First-principles data

## ScNbSi in I4/mmm, (100) surface, 3.8 Å film
r²SCAN results
remark: doubtful
DOS within ~0.2 eV of E_F: 1.400 states/eV per atom

## Rh4Ru(001) surface in I4/m, film 7.5 angstroms in thickness
PBEsol results
DOS within ~0.2 eV of E_F: 1.707 states/eV per atom

## CuAsO2 in P-1, nanosheet, 3 ML
rVV10 results
cleavage energy E_cl: 0.43 J m-2

## Al3PtNb2(10-10) surface in P6_3/mmc, film 13.5 angstroms in thickness
r2SCAN+SOC results
remark: doubtful: it includes the strain energy of another functional's geometry
E_surf: 2.08 J m-2

## TaTiO4(001) surface in P2_1/c, film 10.1 angstroms in thickness
HSE06 results
calculated energy band gap: 1.96 eV

## TiCdNa2O4(100) surface in I-4, film 7.6 angstroms in thickness
r²SCAN results
E_surf: 1.00 J m-2

## PtZnLa2O6 in C2/m, Ga_Zn, 1/4 substitution
PET-OMat-S (machine-learned potential) results
substitution energy E_sub: -0.52 eV

## InZnNO in Pca2_1
HSE06 results
median of the optical transition energies: 6.695 eV